DFT results

compound	space group	functional	remark	compression modulus [GPa]	lab value
Nb₄SiC₂P	P6̄m2, No. 187	DFT-PBEsol	-	230	-
Cd₇S₃Te₄	Imm2, No. 44	DFT-PBEsol	-	47	-
BaSr₃Hf₄O₁₂	P4/mmm, No. 123	DFT-PBEsol	-	175	-
V₂Al	I4/mmm, No. 139	DFT-PBEsol	-	160	-
TiZr₂Al	I4/mmm, No. 139	PET-MAD-S 1.6 (machine-learned potential)	-	93	-
CuAgIn₄	P4/mmm, No. 123	DFT-PBEsol	-	65	-
NaTiFeBiO₆	R3, No. 146	SevenNet-0 (machine-learned potential)	-	91	-
MgGa5O8	F-43m	DFT-PBEsol	-	174	-
MgTaCo₂	P4/mmm, No. 123	DFT-PBEsol	-	133	-
KLiZnTe₂	I4̄m2, No. 119	PET-OMat-S (machine-learned potential)	-	20	-
ScAlO3	R-3	DFT (r2SCAN)	-	217	ScAlO3 (GdFeO3-type perovskite, Pnma): bulk modulus = 218 GPa (isothermal, from high-pressure compression)
Al₃Ga₂N₄As	R3m, No. 160	SevenNet-l3i5 (machine-learned potential)	doubtful: it relaxed to a cell whose proportions differ from the given one's by over 8%	125	-